DFT results

* TiO₂:Al,H (rutile, 1 Al_Ti + 1 H_i in 8 f.u.), lowest arrangement found, stress-free, space group P1, the ideal rutile cell's axes a ≤ b: GGA-PBEsol (remark: the same calculation in PBEsol on the r2SCAN+rVV10 structure missed its lab check) optical permittivity along a 6.37, optical permittivity along b 6.45, optical permittivity along c 7.46
* perovskite compound SrTiO₃, (110) film clamped to the lattice of SrRuO3, space group Cc, pseudocubic axes a ≤ b: PBEsol on r²SCAN+rVV10 geometries (remark: this method missed its lab check; its symmetry isn't settled) optical permittivity along a 6.22, optical permittivity along b 6.22, optical permittivity along c 6.11
* Er-doped anatase TiO₂ with 1 Er on the Ti sublattice and 1 H at interstitial sites per 8 f.u., lowest arrangement found, stress-free, space group P1, the ideal anatase cell's axes a ≤ b: GGA-PBEsol (remark: the same calculation in PBEsol on the r2SCAN+rVV10 structure missed its lab check) optical permittivity along a 5.93, optical permittivity along b 6.22, optical permittivity along c 5.64
* perovskite compound LaScO₃, (110) film at +2% biaxial strain, space group Pnma, pseudocubic axes a ≤ b: LDA (remark: the same calculation in PBEsol on the r2SCAN+rVV10 structure missed its lab check) optical permittivity along a 5.13, optical permittivity along b 5.13, optical permittivity along c 4.98
* RP-type layered perovskite Sr₂HfO₄, (001) film at -2% biaxial strain, space group Pbca, the ideal Ruddlesden-Popper cell's axes a ≤ b: PBEsol on r²SCAN+rVV10 geometries (remark: this method missed its lab check) optical permittivity along a 4.10, optical permittivity along b 4.10, optical permittivity along c 4.12
* Ruddlesden-Popper Sr3Ti2O7, (001) film at +0.5% biaxial strain, space group I4/mmm, the ideal Ruddlesden-Popper cell's axes a ≤ b: PBEsol on r²SCAN+rVV10 geometries (remark: this method missed its lab check) optical permittivity along a 5.53, optical permittivity along b 5.53, optical permittivity along c 5.27
* 4-formula-unit SrTiO₃ perovskite supercell with 1 Ba substituted for Sr, (110) film clamped to the lattice of SrRuO3, space group Pm, pseudocubic axes a ≤ b: GGA-PBEsol (remark: the same calculation in PBEsol on the r2SCAN+rVV10 structure missed its lab check; functionals give different space groups; for one orientation of the dopants) optical permittivity along a 6.10, optical permittivity along b 6.10, optical permittivity along c 6.26
* TiO₂ in the rutile structure with Zr occupying 1 of the Ti sites in 8 formula units, (110) film at +2% biaxial strain, space group Cm, the ideal rutile cell's axes a ≤ b: PBEsol on r²SCAN+rVV10 geometries (remark: this method missed its lab check; for one orientation of the dopants; its symmetry isn't settled) optical permittivity along a 6.52, optical permittivity along b 6.52, optical permittivity along c 7.86
* TiO₂ in the rutile structure with Sn occupying 3 of the Ti sites in 8 formula units, one quasi-random cell, stress-free, space group Imm2, the ideal rutile cell's axes a ≤ b: LDA (remark: the same calculation in PBEsol on the r2SCAN+rVV10 structure missed its lab check; functionals give different space groups) optical permittivity along a 5.89, optical permittivity along b 5.89, optical permittivity along c 6.90
* perovskite GdScO3, (001) film at +1% biaxial strain, space group P21/m, pseudocubic axes a ≤ b: PBEsol on r²SCAN+rVV10 geometries (remark: this method missed its lab check) optical permittivity along a 4.92, optical permittivity along b 4.67, optical permittivity along c 4.93
* anatase TiO₂:Ba (1 Ba replacing Ti, 1 O vacancy, 8-formula-unit cell), lowest arrangement found, stress-free, space group P1, the ideal anatase cell's axes a ≤ b: GGA-PBEsol (remark: the same calculation in PBEsol on the r2SCAN+rVV10 structure missed its lab check; the anatase cell is probably only metastable; the anatase cell is partly reconstructed; functionals give different space groups) optical permittivity along a 6.12, optical permittivity along b 5.19, optical permittivity along c 5.35
* a (111) superlattice of rock-salt MgO and CaO, 1 and 1 cation planes in turn, stress-free, space group R-3m, pseudocubic axes a ≤ b ≤ c: GGA-PBEsol (remark: the same calculation in PBEsol on the r2SCAN+rVV10 structure missed its lab check) optical permittivity along a 3.65, optical permittivity along b 3.65, optical permittivity along c 3.65
* rutile-phase TiO₂ containing 2 Zn and 4 Ta in place of Ti atoms per 12 formula units, lowest arrangement found, stress-free, space group Cmm2, the ideal rutile cell's axes a ≤ b: GGA-PBEsol (remark: the same calculation in PBEsol on the r2SCAN+rVV10 structure missed its lab check) optical permittivity along a 6.34, optical permittivity along b 6.34, optical permittivity along c 6.66
* RP-type layered perovskite Sr₅Ti₄O₁₃, (001) film at +3% biaxial strain, space group Cmc21, the ideal Ruddlesden-Popper cell's axes a ≤ b: LDA (remark: the same calculation in PBEsol on the r2SCAN+rVV10 structure missed its lab check) optical permittivity along a 5.38, optical permittivity along b 5.38, optical permittivity along c 5.53
* superlattice built from repeated rutile TiO₂/SiO₂ (001) bilayers, 5 and 1 cation planes in turn, stress-free, space group C2/m, the ideal rutile cell's axes a ≤ b: LDA (remark: the same calculation in PBEsol on the r2SCAN+rVV10 structure missed its lab check) optical permittivity along a 6.63, optical permittivity along b 6.63, optical permittivity along c 7.89
* nonstoichiometric perovskite SrTiO₃ missing 1 Sr and 1 O per 8-formula-unit supercell, lowest arrangement found, stress-free, space group Cm, pseudocubic axes a ≤ b ≤ c: PBEsol on r²SCAN+rVV10 geometries (remark: this method missed its lab check) optical permittivity along a 5.96, optical permittivity along b 5.96, optical permittivity along c 5.81
* Ruddlesden-Popper Sr2TiO4 with 1 Hf for Ti in 4 formula units, stress-free, space group P4/m, the ideal Ruddlesden-Popper cell's axes a ≤ b: GGA-PBEsol (remark: the same calculation in PBEsol on the r2SCAN+rVV10 structure missed its lab check) optical permittivity along a 4.83, optical permittivity along b 4.83, optical permittivity along c 4.66
* TiO₂:Al,H (rutile, 1 Al_Ti + 1 H_i in 8 f.u.), lowest arrangement found, (101) film clamped to the lattice of MoO2, space group P1, the ideal rutile cell's axes: GGA-PBEsol (remark: the same calculation in PBEsol on the r2SCAN+rVV10 structure missed its lab check; for one orientation of the dopants) optical permittivity along a 5.69, optical permittivity along b 5.79, optical permittivity along c 7.16
* rutile TiO2 with 1 Al for Ti and 1 F for O in 8 formula units, lowest arrangement found, stress-free, space group Cm, the ideal rutile cell's axes a ≤ b: GGA-PBEsol (remark: the same calculation in PBEsol on the r2SCAN+rVV10 structure missed its lab check) optical permittivity along a 6.25, optical permittivity along b 6.25, optical permittivity along c 7.35
* 8-formula-unit perovskite CaTiO₃ cell containing 1 Al in place of Ti and 1 H on interstitial sites, lowest arrangement found, stress-free, space group P1, pseudocubic axes a ≤ b ≤ c: LDA (remark: the same calculation in PBEsol on the r2SCAN+rVV10 structure missed its lab check) optical permittivity along a 5.81, optical permittivity along b 5.86, optical permittivity along c 5.78
* RP-type layered perovskite Ba₂HfO₄, (001) film at -2% biaxial strain, space group I4/mmm, the ideal Ruddlesden-Popper cell's axes a ≤ b: LDA (remark: the same calculation in PBEsol on the r2SCAN+rVV10 structure missed its lab check) optical permittivity along a 4.47, optical permittivity along b 4.47, optical permittivity along c 4.54
* perovskite CaTiO3, (001) film at 0% biaxial strain, space group Pnma, pseudocubic axes a ≤ b: PBEsol on r²SCAN+rVV10 geometries (remark: this method missed its lab check) optical permittivity along a 6.29, optical permittivity along b 6.29, optical permittivity along c 6.28
* Ruddlesden-Popper Sr3Ti2O7 with 1 Hf for Ti in 2 formula units, stress-free, space group C2, the ideal Ruddlesden-Popper cell's axes a ≤ b: LDA (remark: the same calculation in PBEsol on the r2SCAN+rVV10 structure missed its lab check; its symmetry isn't settled) optical permittivity along a 5.16, optical permittivity along b 5.17, optical permittivity along c 5.01
* 4-formula-unit SrTiO₃ perovskite supercell with 1 Hf substituted for Ti, (110) film at -2% biaxial strain, space group P1, pseudocubic axes a ≤ b: LDA (remark: the same calculation in PBEsol on the r2SCAN+rVV10 structure missed its lab check; for one orientation of the dopants) optical permittivity along a 5.68, optical permittivity along b 5.71, optical permittivity along c 5.75
* rutile cell of 8 TiO₂ formula units with 2 Ti replaced with Al and 1 O atom removed, lowest arrangement found, (100) film at 0% biaxial strain, space group Cm, the ideal rutile cell's axes: GGA-PBEsol (remark: the same calculation in PBEsol on the r2SCAN+rVV10 structure missed its lab check) optical permittivity along a 5.50, optical permittivity along b 5.51, optical permittivity along c 6.46
* TiO₂ in the rutile structure with Sn occupying 1 of the Ti sites in 8 formula units, (101) film clamped to the lattice of SnO2, space group P1, the ideal rutile cell's axes: GGA-PBEsol (remark: the same calculation in PBEsol on the r2SCAN+rVV10 structure missed its lab check; for one orientation of the dopants) optical permittivity along a 5.97, optical permittivity along b 5.93, optical permittivity along c 7.64
* SrHfO₃-based perovskite alloy with 1 Sc on the Hf sublattice and 1 F on the O sublattice per 8 formula units, lowest arrangement found, stress-free, space group P1, pseudocubic axes a ≤ b ≤ c: GGA-PBEsol (remark: the same calculation in PBEsol on the r2SCAN+rVV10 structure missed its lab check) optical permittivity along a 4.39, optical permittivity along b 4.28, optical permittivity along c 4.39
* Ruddlesden-Popper Sr₂TiO₄ with Sr-site Ca substitution (x = 2/4 per formula unit), lowest arrangement found, stress-free, space group Cm, the ideal Ruddlesden-Popper cell's axes a ≤ b: PBEsol on r²SCAN+rVV10 geometries (remark: this method missed its lab check; its symmetry isn't settled) optical permittivity along a 5.14, optical permittivity along b 5.15, optical permittivity along c 4.83
* rutile TiO₂ with 1 Mg substituting for Ti and 1 Mg interstitial per 8 formula units, lowest arrangement found, stress-free, space group P1, the ideal rutile cell's axes a ≤ b: LDA (remark: the same calculation in PBEsol on the r2SCAN+rVV10 structure missed its lab check) optical permittivity along a 5.33, optical permittivity along b 5.19, optical permittivity along c 6.27
* anatase TiO₂ co-doped with 2 Sb on Ti and 2 N on O sites per 8 formula units, lowest arrangement found, stress-free, space group Pmm2, the ideal anatase cell's axes a ≤ b: LDA (remark: the same calculation in PBEsol on the r2SCAN+rVV10 structure missed its lab check) optical permittivity along a 6.84, optical permittivity along b 6.11, optical permittivity along c 6.42
* 4-formula-unit SrTiO₃ perovskite supercell with 3 Ba substituted for Sr, lowest arrangement found, (001) film clamped to the lattice of LaNiO3, space group P4mm, pseudocubic axes a ≤ b: GGA-PBEsol (remark: the same calculation in PBEsol on the r2SCAN+rVV10 structure missed its lab check; for one orientation of the dopants) optical permittivity along a 5.94, optical permittivity along b 5.94, optical permittivity along c 4.98
* anatase-phase TiO₂, (112) film at -2% biaxial strain, space group C2/c, the ideal anatase cell's axes a ≤ b: GGA-PBEsol (remark: the same calculation in PBEsol on the r2SCAN+rVV10 structure missed its lab check) optical permittivity along a 6.87, optical permittivity along b 6.87, optical permittivity along c 6.26